First-principles data

HSE06 run on an O vacancy holding one H in amorphous In-Ga-Zn oxide (In:Ga:Zn = 3:1:2) (remark: a learned potential made the glass; not checked against measurements; leaves out levels buried in the valence band; some of its traps are shallow in r2SCAN, and may ionise in a larger cell) finished: site-to-site spread (SD) of the occupied defect Kohn-Sham eigenvalue, charge state -1 = 0.38 eV
r²SCAN run on a-InGaZnO4 (low density, 5.53 g/cc), O atom (bonded to 1 Ga and 3 Zn; 3.51 Å from the defect) at an O vacancy holding one H (charge -1; as H on metal; the missing O was bonded to 1 In, 1 Ga and 1 Zn; nearest metals Ga at 1.8 Å, Zn at 1.9 Å, In at 2.6 Å, Ga at 2.8 Å and Ga at 3.4 Å) (remark: not checked against measurements; a learned potential made the glass; metals trap two of the electrons, and in HSE06 such forms are almost never as stable as charge +1; without the cell's charged background, about 0.2 eV higher per unit of positive charge; with the core hole its sign may differ) finished: O 1s XPS binding energy shift (initial-state approximation) referenced to the mean of all O sites in the defect-free film = 0.44 eV, initial-state O 1s core-level binding energy shift relative to the same atom in the defect-free structure = 0.37 eV
CCSD(T)//PBE0-D3(BJ) run on the gas-phase reaction Al(CH3O)Cl2 → AlHCl2 + HCHO (remark: the same calculation in ωB97M-V missed its lab check on main-group barriers; the saddle lies below the separated products) finished: activation enthalpy ΔH‡ at 298 K, one step = 185.1 kJ/mol
PBEsol on HSE06 geometries run on α-Al2O3, point defect V_O, charge -1, spin 1/2, about C1 symmetry, nucleus: Al with 5 O at 1.83 to 2.05 Å, 3.61 Å from the atom with the most spin (remark: this charge is never the stable one; the isotropic part lacks core polarization) finished: ²⁷Al isotropic hyperfine coupling constant = 523 MHz, ²⁷Al anisotropic hyperfine constant b (A∥ = a + 2b) = 19.6 MHz
r²SCAN run on a-GaZnO (Ga:Zn = 2:1), O atom (bonded to 3 Ga; 2.96 Å from the defect) at interstitial H (charge -1; as a hydroxyl; nearest metals Ga at 2.5 Å, Ga at 2.5 Å, Zn at 2.6 Å, Zn at 2.7 Å and Ga at 3.1 Å) (remark: such values missed their lab check; a learned potential made the glass; metals trap two of the electrons, and in HSE06 such forms are almost never as stable as charge +1; includes a lasting rearrangement of the glass) finished: NQCC C_Q for ¹⁷O = 6.44 MHz, asymmetry parameter of the nuclear quadrupole interaction = 0.32
r2SCAN+rVV10 run on HF-adsorbed bixbyite In2O3(111) (0.6 HF/nm², initially bare), cell area 1.78 nm² finished: ⟨q_Bader⟩, added H, CN_O = 1 = 0.59 e, d(H-O), mean for added H bonded to 1 O = 0.964 angstrom
rev-vdW-DF2 run on SiBrCl2(ads) → SiBrCl(ads) + Cl(ads) on Si-terminated C54-phase TiSi2(111) (remark: not checked against measurements) finished: energy change of the surface reaction, each species adsorbed on its own = 0.08 eV
rev-vdW-DF2 run on adsorbate reaction NH* + O* ⟶ OH* + N* on the (321) surface of molybdenum (remark: not checked against measurements) finished: energy change of the surface reaction, each species adsorbed on its own = 0.52 eV
transition-state theory on ωB97M-V//r2SCAN+rVV10 run on a-SiO2 with a surface OH coverage of 4.1 per nm², reaction O-H* + RuCp2 → O-Ru(C5H5)* + CpH (RuCp2 = bis(cyclopentadienyl)ruthenium) at a full inhibitor layer of (dimethylamino)trimethylsilane (bound by SiMe3(NMe2) + H* → SiC3H9* + C2H7N; 2.8 per nm²), less one molecule per cell,, 1.45 nm² slab cell, gas phase at 10 Pa (remark: not checked against measurements; one patch of a glass that a learned potential made; the slab has a lower form; with estimated vibrations) finished: log₁₀ of the net reaction rate per surface site (s⁻¹) at 150 °C, side reactions ignored = -21.5, log₁₀ of the net reaction rate per surface site (s⁻¹) at 250 °C, side reactions ignored = -17.6, log₁₀ of the net reaction rate per surface site (s⁻¹) at 350 °C, side reactions ignored = -14.9
r2SCAN-D4//ωB97X-D3(BJ) run on gaseous Ir(OH), name: hydroxoiridium (remark: not checked against measurements; a ground state's spin is unsure; not a one-electron transition, so may not be a spectrum's first strong band) finished: E(neutral) − E(anion) at the anion's equilibrium geometry = 1.46 eV
r²SCAN run on O at the Σ5 [001] symmetric tilt grain boundary with (310) boundary plane in fcc Rh, interstitial, 4.38 solute atoms/nm² (remark: the solute changed the boundary's structure) finished: shortest O–Rh interatomic distance = 1.96 angstrom, Q_Bader of solute O = -0.88 e, dilation normal to the GB plane relative to the clean GB = 0.30 angstrom
r2SCAN with semicore states run on amorphous In-Ga-Zn oxide (In:Ga:Zn = 4:2:3), O atom (bonded to 1 Ga and 3 Zn at 1.97 to 2.11 Å), defect-free, quenched sample 5 (remark: such values missed their lab check; a learned potential made the glass) finished: NQCC C_Q for ¹⁷O = 4.34 MHz
HSE06 run on rutile TiO2 (P42/mnm), Cl on O's site (remark: this method missed its lab check on levels) finished: zero-phonon line for hole capture in charge state 0 = 3.22 eV, Franck–Condon shift for hole capture at charge 0 = 0.93 eV, average phonon energy ⟨ħω⟩ for hole trapping at a defect of charge 0 = 80 meV, lower bound to the Huang-Rhys S factor for hole capture at a centre in charge state 0 = 11.6, classical barrier for nonradiative hole capture in charge state 0 = 1.42 eV, vertical emission energy for radiative hole capture by the 0 state = 2.29 eV
HSE06 run on Y-Mg-Al compound YMgAl (No. 189), crystal structure from r2SCAN finished: resistivity–mean free path product for transport along a, constant-λ approximation = 113 ×10⁻¹⁶ Ω m², ρ₀λ product along c (constant mean free path approximation) = 41.7 ×10⁻¹⁶ Ω m², constant-mean-free-path ρλ (harmonic mean over the three principal axes) = 71.9 ×10⁻¹⁶ Ω m²
r2SCAN-D4/SMD//B3LYP-D4 run on Ga–N bond cleavage in Ga(OH)2(H2O)-NHGa(OH)2(H2O) (a cluster model of GaN) by Cl⁻ in aqueous solution, explicit solvation by 3 further H2O, 1 mol dm⁻³ etchant, mechanism in which the metal first coordinates the new ligand (remark: this method missed its lab check; in ωB97M-V/SMD it lies below a neighboring minimum, so is no barrier from that side; includes the metal's uptake of water; the metal may hold too few waters; forms with a further bridge, which can be much lower, were left out) finished: ΔG at 25 °C from the separated reactants to the first transition state (Ga–Cl bond formation with hydrogen transfer) = -11.0 kJ/mol
LDA on r2SCAN+rVV10 geometries run on a shorted capacitor of tetragonal (P4mm) KNbO3 (001) between TiC(001) electrodes, 16 cation planes thick, ending in NbO2 below and KO above, rock-salt TiC strained to fit the film, abrupt single-domain model, polarized toward the top interface (remark: the same calculation in HSE06 missed its lab check; the electrode is strained by up to 8.1%; sensitive to the k-mesh; carriers spilled into the film in r2SCAN+rVV10, so barriers and fields reflect a pinned band edge, not the interface) finished: Schottky barrier for electrons Φ_Bn (P away from the contact) = 0.01 eV, Schottky barrier for electrons Φ_Bn (P toward the contact) = -0.52 eV, hole SBH at the interface on the tail side of the polarization vector = 1.50 eV, Schottky barrier for holes Φ_Bp (P toward the contact) = 2.04 eV